Simulation summary

Crystal & Case & Method & Remark & Shortest chlorine-iridium distance [Å] & Bader charge of the Cl solute [e] & Grain boundary expansion relative to the clean boundary, measured along the boundary normal [Å] \\
\hline
Cl at the Σ = 9 (114)[1-10] symmetric tilt grain boundary in fcc Ir & taking the place of iridium atoms, 0.8 solute atoms per square nanometre & DFT (r2SCAN) & a lower structure may exist & 2.40 & -0.33 & 0.02 \\